First-principles data

## initially bare Ir(111), after adsorbing 1.3 N per nm², removal of one surface atom as Ir(g), 0.76 nm² cell
r²SCAN+rVV10 results
remark: not checked against measurements; an upper bound
energy of removal at the most favourable site found, using surface ligands where any are needed: 9.43 eV

## the gas-phase reaction SnH3(NHtBu) → SnH3 + NHtBu
a collision-limit estimate on ωB97M(2)//PBE0-D3(BJ) results
remark: not checked against measurements
log10 of an upper bound on the high-pressure rate constant in s⁻¹ at 200 °C: -13.3
log10 of an upper bound on the high-pressure rate constant in s⁻¹ at 300 °C: -7.7
log10 of an upper bound on the high-pressure rate constant in s⁻¹ at 400 °C: -3.8

## gas-phase reaction Se(OEt)2 → Se(OEt) + OEt
PBE0-D3(BJ) results
Se-O bond length to the leaving ligand in the reactant: 1.777 angstrom
total Wiberg-Mayer bond order to the dissociating ligand: 0.88
relaxed force constant of the breaking bond: 355 N/m
q_Bader(LG), reactant (LG = leaving group): -0.48 e
vertical electronic dissociation energy (unrelaxed fragments): 252 kJ/mol

## clean W(110), ordered monolayer of the amine C18H39N (R-NH2 → RNH2*, R = octadecyl), Γ = 4.72 molecules nm⁻², 1/cell
rev-vdW-DF2 results
remark: this kind of calculation missed its lab check
coating thickness t (highest atom of the surface before coating to highest atom of the monolayer, H ignored): 21.9 angstrom

## Hf₀.₅Zr₀.₅O₂ (Pca2₁) doped with C at 3.12% of the cation sublattice, at zero stress, single quasirandom Zr₁₆Hf₁₅CO₆₄ supercell without domain walls, tensor axes: 1 long axis, 3 along P (P = 0 in fluorite)
r²SCAN+rVV10 results
remark: not checked against measurements
d33: -1.5 pm/V
d31: -2.5 pm/V
d32: -2.3 pm/V
d15: -2.6 pm/V
d24: 6.5 pm/V
d33,f (clamped film, along c): -3.05 pm/V

## amorphous indium-zinc oxide (1:1 In:Zn), Zn atom (bonded to 4 O at 1.93 to 2.01 Å) (the higher in coupling of 2 such), quenched, defect-free, sample ID 2
LAK on r²SCAN geometries results
remark: such values missed their lab check; a learned potential made the glass
nuclear quadrupole coupling constant C_Q of ⁶⁷Zn: 19.7 MHz

## B1 MgO, palladium substituting for magnesium (Pd_Mg), most stable geometry for each charge state
HSE06 results
remark: the supercell may bias an open shell's anisotropy; not checked against measurements
principal value of the isotropic elastic dipole tensor, P, for q = 0 (positive = expansive): 5.7 eV

## initially clean Ge(100)-p(2×2) with buckled dimers after adsorption of 7.8 H atoms per nm², reaction H(g) → H(surface), 1.28 nm^2 surface supercell
rev-vdW-DF2//r²SCAN+rVV10 results
remark: r2SCAN+rVV10 missed its lab check on metals; a rebuilt layer, which a real surface needn't reach
mean ΔE_rxn from zero up to this coverage: -2.78 eV

## Pbca-ZrO₂ (antipolar orthorhombic polymorph), lattice-matched to the polar phase's (111) plane under +1% biaxial strain, in its own preferred orientation by energy
HSE06 on r²SCAN+rVV10 geometries results
remark: not checked against measurements
calculated band gap Eg: 5.39 eV

## a (111) superlattice of perovskite SrTiO3 and SrZrO3, 1 and 3 cation planes in turn, stress-free, space group P21/c, pseudocubic axes a ≤ b ≤ c
PBEsol on r²SCAN+rVV10 geometries results
remark: not checked against measurements
average strontium Born charge along a: 2.47 e
site-averaged b-axis Born effective charge of strontium: 2.52 e
mean Z*cc(Sr): 2.52 e
average titanium Born charge along a: 6.49 e
site-averaged b-axis Born effective charge of titanium: 6.33 e
mean Z*cc(Ti): 6.33 e

## the reaction EtCpH* → (EtCp)* + H* on Ru/Si-terminated CsCl-type RuSi(110), EtCpH: 1-ethylcyclopentadiene
r²SCAN+rVV10//rev-vdW-DF2 results
remark: the same calculation in rev-vdW-DF2 missed its lab check
activation barrier relative to the adsorbed reactant: 0.95 eV
ETS relative to the gas-phase reactant: -0.62 eV

## cyclic adsorbate cyclo[CH(CH₂CH₃)CH₂CH₂CH₂CH₂CH₂] on a Ru(101̄5) slab
RPBE//rev-vdW-DF2 results
remark: the same calculation in rev-vdW-DF2 missed its lab check
adsorption energy (negative values indicate binding): 0.34 eV
reaction energy of formation from gaseous CH₄ and gaseous H₂: 6.65 eV

## ZrSi (space group #63), Si-rich by 0.2 at.%
PBEsol + dilute-defect thermodynamics results
remark: the same calculation in r2SCAN missed its lab check on diffusion in compounds; a lower path may exist
sum of effective vacancy formation and migration energies for Si vacancy diffusion along b at 300 °C: 9.06 eV
sum of effective vacancy formation and migration energies for Zr vacancy diffusion along b at 300 °C: 5.77 eV
total effective activation energy Qb for diffusion parallel to the b axis by the Si antisite/vacancy defect pair at 300 °C, sum of formation and migration terms: 4.07 eV
total effective activation energy Qb for diffusion parallel to the b axis by the Zr antisite/vacancy defect pair at 300 °C, sum of formation and migration terms: 14.78 eV
effective Ea of diffusion by the divacancy mechanism at 300 °C, b direction, sum of formation and migration energies: 7.17 eV
Q_eff for Si interstitial-mediated diffusion, ∥ b, 300 °C (E_f + Em): 5.60 eV

## a-InGaZnO (In:Ga:Zn = 3:1:2), Zn atom (bonded to 4 O at 1.92 to 1.99 Å), quenched, defect-free, sample ID 7
LAK on r²SCAN geometries results
remark: such values missed their lab check; a learned potential made the glass
nuclear quadrupole coupling constant C_Q of ⁶⁷Zn: 9.2 MHz

## diamond cubic Si (space group #227), complex of a vacancy and fluorine in an interstitial position (V_Si–Fᵢ), charge 0, spin 1/2, about Cs symmetry, nucleus: Si with 4 Si at 2.35 to 2.36 Å, 5.82 Å from the atom with the most spin
HSE06 results
remark: the isotropic part lacks core polarization
²⁹Si HFC Axx (principal value of smallest magnitude): -17.9 MHz
intermediate-magnitude principal value of the ²⁹Si hyperfine tensor: -18.4 MHz
silicon-29 hyperfine interaction along the principal axis of strongest coupling: -24.5 MHz

## unsupported ultrathin film of rutile-phase TiO₂ (P42/mnm) consisting of 10 cation planes parallel to (001), -2% equibiaxial strain, adsorbate-free
r²SCAN on r²SCAN+rVV10 geometries results
remark: not checked against measurements
surface energy (mean of both faces, relative to the equally strained crystal): 1.43 J/m²
magnitude of the vacuum potential step across the slab: 0.08 eV